Calculations on HfI4(g) + 4 SiH4(g) → HfSi2(s) + 2 SiI2(g) + 8 H2(g) with r²SCAN+rVV10//rev-vdW-DF2 (remark: this method missed its lab check, putting depositions too far uphill) yield a reaction energy (electronic) of 3.55 eV, a reaction free energy at 200 °C with each gas at 1 bar of 0.49 eV, a reaction free energy at 300 °C with each gas at 1 bar of -0.08 eV and a reaction free energy at 400 °C with each gas at 1 bar of -0.67 eV. With optB88-vdW//rev-vdW-DF2, we obtain for the reaction 10 Ti(CH3)Cl3(g) + Si2Cl6(g) + 5 H2(g) → TiSi2(s) + 9 TiCl4(g) + 10 CH4(g) (remark: this method missed its lab check, putting depositions too far uphill) a reaction energy (electronic) of -10.62 eV, a reaction free energy at 200 °C with each gas at 1 bar of -10.34 eV, a reaction free energy at 300 °C with each gas at 1 bar of -10.46 eV and a reaction free energy at 400 °C with each gas at 1 bar of -10.55 eV. Calculations on the net process consuming one MoCl5(g) and 5/4 SiH4(g) and releasing 5/4 SiCl4(g) and 5/2 H2(g) per atom of solid Mo deposited with RPBE//rev-vdW-DF2 (remark: this method missed its lab check, putting depositions too far uphill) yield a reaction energy (electronic) of -2.95 eV, a reaction free energy at 200 °C with each gas at 1 bar of -3.61 eV, a reaction free energy at 300 °C with each gas at 1 bar of -3.74 eV and a reaction free energy at 400 °C with each gas at 1 bar of -3.86 eV. With optB88-vdW//rev-vdW-DF2, we obtain for the reaction Cu(hfac)(cod)(g) + 2 Al(CH3)3(g) → CuAl(s) + Al(hfac)(CH3)2(g) + 1/2 cod(g) + 1/2 cyclo[CHCHCHCHCHCHCHCH](g) + 1/2 C2H4(g) + 3 CH4(g) (cod: 1,5-cyclooctadiene, hfac: hexafluoroacetylacetonate) (remark: this method missed its lab check, putting depositions too far uphill) a reaction energy (electronic) of -2.55 eV, a reaction free energy at 200 °C with each gas at 1 bar of -3.82 eV, a reaction free energy at 300 °C with each gas at 1 bar of -4.07 eV and a reaction free energy at 400 °C with each gas at 1 bar of -4.31 eV. With RPBE//rev-vdW-DF2, we obtain for the reaction Ni(iPr-dad)2(g) + 2 H2(g) → Ni(s) + 4 C2H4(g) + 4 HCN(g) + 4 CH4(g) (iPr-dad: 1,4-diisopropyl-1,4-diazabutadiene) (remark: this method missed its lab check, putting depositions too far uphill) a reaction energy (electronic) of 3.01 eV, a reaction free energy at 200 °C with each gas at 1 bar of -4.84 eV, a reaction free energy at 300 °C with each gas at 1 bar of -6.34 eV and a reaction free energy at 400 °C with each gas at 1 bar of -7.82 eV. With r²SCAN+rVV10//rev-vdW-DF2, we obtain for the reaction [Cu(Me-amd)]2(g) → 2 Cu(s) + 7/2 C(s) + 2 N2(g) + 9/2 CH4(g) (Me-amd: N,N'-dimethylacetamidinate) (remark: this method missed its lab check, putting depositions too far uphill) a reaction energy (electronic) of -4.01 eV, a reaction free energy at 200 °C with each gas at 1 bar of -8.01 eV, a reaction free energy at 300 °C with each gas at 1 bar of -8.75 eV and a reaction free energy at 400 °C with each gas at 1 bar of -9.47 eV. With rev-vdW-DF2, we obtain for the reaction 2 WOF4(g) + B2H6(g) → W(s) + WO2F2(g) + 2 BF3(g) + 3 H2(g) (remark: this method missed its lab check, putting depositions too far uphill) a reaction energy (electronic) of -2.86 eV, a reaction free energy at 200 °C with each gas at 1 bar of -4.91 eV, a reaction free energy at 300 °C with each gas at 1 bar of -5.27 eV and a reaction free energy at 400 °C with each gas at 1 bar of -5.63 eV. With optB88-vdW//rev-vdW-DF2, we obtain for the reaction Co(acac)3(g) + 2 SiH4(g) → CoSi2(s) + 9/2 C2H2(g) + 6 CO(g) + 10 H2(g) (acac: acetylacetonate) (remark: this method missed its lab check, putting depositions too far uphill) a reaction energy (electronic) of 18.94 eV, a reaction free energy at 200 °C with each gas at 1 bar of 4.71 eV, a reaction free energy at 300 °C with each gas at 1 bar of 2.22 eV and a reaction free energy at 400 °C with each gas at 1 bar of -0.29 eV. With RPBE//rev-vdW-DF2, we obtain for the reaction Ru(hfac)2(CO)2(g) + 3 O2(g) + 10/3 NH3(g) → Ru(s) + 12 CO(g) + 5/3 N2(g) + 12 HF(g) (hfac: hexafluoroacetylacetonate) (remark: this method missed its lab check, putting depositions too far uphill) a reaction energy (electronic) of -5.59 eV, a reaction free energy at 200 °C with each gas at 1 bar of -20.61 eV, a reaction free energy at 300 °C with each gas at 1 bar of -23.46 eV and a reaction free energy at 400 °C with each gas at 1 bar of -26.29 eV. Calculations on the reaction HfCpCl3(g) + (CH3)3CNH2(g) → HfN(s) + CH3C(CH2)CH3(g) + 5/2 C2H2(g) + 3 HCl(g) with optB88-vdW//rev-vdW-DF2 (remark: this method missed its lab check, putting depositions too far uphill) yield a reaction energy (electronic) of 8.60 eV, a reaction free energy at 200 °C with each gas at 1 bar of 4.78 eV, a reaction free energy at 300 °C with each gas at 1 bar of 4.11 eV and a reaction free energy at 400 °C with each gas at 1 bar of 3.44 eV. Calculations on the reaction Co(iPr-amd)2(g) + SiH3CH3(g) → CoSi(s) + 4 CH3CCH(g) + 2 CH3CN(g) + 1/2 C2H4(g) + 8 H2(g) + N2(g) (iPr-amd: N,N'-diisopropylacetamidinate) with r²SCAN+rVV10//rev-vdW-DF2 (remark: this method missed its lab check, putting depositions too far uphill) yield a reaction energy (electronic) of 14.16 eV, a reaction free energy at 200 °C with each gas at 1 bar of 2.67 eV, a reaction free energy at 300 °C with each gas at 1 bar of 0.70 eV and a reaction free energy at 400 °C with each gas at 1 bar of -1.27 eV. With rev-vdW-DF2, we obtain for the reaction 11/3 Ni2Al3(s) + Ni(tmeda)Cl2(g) → 25/3 NiAl(s) + 2 AlN(s) + 2 C(s) + 1/3 [AlCl3]2(g) + 4 CH4(g) (tmeda: tetramethylethylenediamine) (remark: this method missed its lab check, putting depositions too far uphill) a reaction energy (electronic) of -9.59 eV, a reaction free energy at 200 °C with each gas at 1 bar of -12.39 eV, a reaction free energy at 300 °C with each gas at 1 bar of -12.88 eV and a reaction free energy at 400 °C with each gas at 1 bar of -13.37 eV. With rev-vdW-DF2, we obtain for the reaction 2 Co(EtCp)2(g) + SiHCl3(g) → Co2Si(s) + 11/3 cyclo[C(CHCH3)CHCHCHCH](g) + 7/6 C2H4(g) + 3 HCl(g) (remark: this method missed its lab check, putting depositions too far uphill) a reaction energy (electronic) of 4.91 eV, a reaction free energy at 200 °C with each gas at 1 bar of 0.82 eV, a reaction free energy at 300 °C with each gas at 1 bar of 0.07 eV and a reaction free energy at 400 °C with each gas at 1 bar of -0.69 eV. Calculations on the reaction WOCl4(g) + 3 SiH3N(CH3)2(g) → WSi2(s) + SiCl4(g) + 2 CH3NCH2(g) + HCN(g) + CO(g) + 8 H2(g) with r²SCAN+rVV10//rev-vdW-DF2 (remark: this method missed its lab check, putting depositions too far uphill) yield a reaction energy (electronic) of 4.61 eV, a reaction free energy at 200 °C with each gas at 1 bar of -1.77 eV, a reaction free energy at 300 °C with each gas at 1 bar of -2.86 eV and a reaction free energy at 400 °C with each gas at 1 bar of -3.96 eV. With rev-vdW-DF2, we obtain for the reaction Co(tmeda)Cl2(g) + 2 AlH3(N(CH3)3)(g) → Co(s) + 2 AlCl(g) + CH3N(CH3)CHCHN(CH3)CH3(g) + 2 N(CH3)3(g) + 4 H2(g) (tmeda: tetramethylethylenediamine) (remark: this method missed its lab check, putting depositions too far uphill) a reaction energy (electronic) of 2.46 eV, a reaction free energy at 200 °C with each gas at 1 bar of -1.89 eV, a reaction free energy at 300 °C with each gas at 1 bar of -2.69 eV and a reaction free energy at 400 °C with each gas at 1 bar of -3.50 eV. With rev-vdW-DF2, we obtain for the reaction Ir(CH2CHCHCH2)Cp(g) + 1/2 CH3CH(CH3)OH(g) → Ir(s) + CpH(g) + CH2CHCHCH2(g) + 1/2 CH3C(CH3)O(g) (remark: this method missed its lab check, putting depositions too far uphill) a reaction energy (electronic) of -0.27 eV, a reaction free energy at 200 °C with each gas at 1 bar of -1.29 eV, a reaction free energy at 300 °C with each gas at 1 bar of -1.49 eV and a reaction free energy at 400 °C with each gas at 1 bar of -1.68 eV. With optB88-vdW//rev-vdW-DF2, we obtain for the reaction Cu(hfac)(cod)(g) + 3 Al(CH3)3(g) → CuAl2(s) + Al(hfac)(CH3)2(g) + cod(g) + 7/3 CH3CCH(g) + 35/6 H2(g) (cod: 1,5-cyclooctadiene, hfac: hexafluoroacetylacetonate) (remark: this method missed its lab check, putting depositions too far uphill) a reaction energy (electronic) of 4.38 eV, a reaction free energy at 200 °C with each gas at 1 bar of 0.28 eV, a reaction free energy at 300 °C with each gas at 1 bar of -0.38 eV and a reaction free energy at 400 °C with each gas at 1 bar of -1.04 eV. With RPBE//rev-vdW-DF2, we obtain for the reaction Hf(N(CH3)2)3Cp(g) + SiH3CH3(g) → HfSi(s) + 9/2 C2H4(g) + 3 HCN(g) + 4 H2(g) (remark: this method missed its lab check, putting depositions too far uphill) a reaction energy (electronic) of 7.23 eV, a reaction free energy at 200 °C with each gas at 1 bar of -0.32 eV, a reaction free energy at 300 °C with each gas at 1 bar of -1.67 eV and a reaction free energy at 400 °C with each gas at 1 bar of -3.01 eV. Calculations on the reaction Ni(iPr-amd)2(g) + Al(CH3)3(g) + 1/2 H2(g) → NiAl(s) + 2 CH3CH(CH3)NC(CH3)NC(CH3)CH3(g) + 3 CH4(g) (iPr-amd: N,N'-diisopropylacetamidinate) with RPBE//rev-vdW-DF2 (remark: this method missed its lab check, putting depositions too far uphill) yield a reaction energy (electronic) of -3.29 eV, a reaction free energy at 200 °C with each gas at 1 bar of -5.05 eV, a reaction free energy at 300 °C with each gas at 1 bar of -5.41 eV and a reaction free energy at 400 °C with each gas at 1 bar of -5.75 eV. Calculations on the reaction Ni(tmeda)Cl2(g) + 11 AlH(CH3)2(g) → NiAl3(s) + 6 Al(CH3)3(g) + 2 Al(CH3)2Cl(g) + tmeda(g) + 11/2 H2(g) (tmeda: tetramethylethylenediamine) with RPBE//rev-vdW-DF2 (remark: this method missed its lab check, putting depositions too far uphill) yield a reaction energy (electronic) of -8.11 eV, a reaction free energy at 200 °C with each gas at 1 bar of -8.63 eV, a reaction free energy at 300 °C with each gas at 1 bar of -8.77 eV and a reaction free energy at 400 °C with each gas at 1 bar of -8.90 eV. With RPBE//rev-vdW-DF2, we obtain for the reaction Mo(CO)6(g) + 6 SiH2I2(g) → MoSi2(s) + 4 SiHI3(g) + 6 CO(g) + 4 H2(g), per Mo(CO)6 consumed (remark: this method missed its lab check, putting depositions too far uphill) a reaction energy (electronic) of 3.28 eV, a reaction free energy at 200 °C with each gas at 1 bar of -1.23 eV, a reaction free energy at 300 °C with each gas at 1 bar of -2.08 eV and a reaction free energy at 400 °C with each gas at 1 bar of -2.93 eV. Calculations on the reaction 13/5 Ti5Si3(s) + SiH4(g) → 11/5 Ti5Si4(s) + 2 TiH2(s) with rev-vdW-DF2 (remark: not checked against measurements) yield a reaction energy (electronic) of -3.05 eV, a reaction free energy at 200 °C with each gas at 1 bar of -1.99 eV, a reaction free energy at 300 °C with each gas at 1 bar of -1.78 eV and a reaction free energy at 400 °C with each gas at 1 bar of -1.58 eV. With optB88-vdW//rev-vdW-DF2, we obtain for the reaction 3/2 [RhCl(CO)2]2(g) + 11/6 Si3H8(g) → Rh3Si4(s) + 3/2 SiCl2(g) + 6 CO(g) + 22/3 H2(g) (remark: this method missed its lab check, putting depositions too far uphill) a reaction energy (electronic) of -0.69 eV. With r²SCAN+rVV10//rev-vdW-DF2, we obtain for the reaction RuCp2(g) + 3 Al(C2H5)3(g) → RuAl(s) + 2 AlCp(g) + 6 C2H4(g) + 3 C2H6(g) + 3/2 H2(g) (remark: this method missed its lab check, putting depositions too far uphill) a reaction energy (electronic) of 4.21 eV, a reaction free energy at 200 °C with each gas at 1 bar of -1.72 eV, a reaction free energy at 300 °C with each gas at 1 bar of -2.82 eV and a reaction free energy at 400 °C with each gas at 1 bar of -3.90 eV.